DFT results

Crystal; Symmetry; Theory; Result
Ti3CdC; Pm-3m, no. 221; LDA; "density of states within about 0.2 eV of the Fermi level 0.706 states/eV per atom; shear modulus (Hill average) 113.2 GPa; Young's modulus (Hill average) 278.3 GPa; elastic constant C11 362.2 GPa; elastic constant C12 75.59 GPa; elastic constant C44 96.66 GPa"
NbMo; Pm-3m, no. 221; PBEsol+SOC; density of states within about 0.2 eV of the Fermi level 0.567 states/eV per atom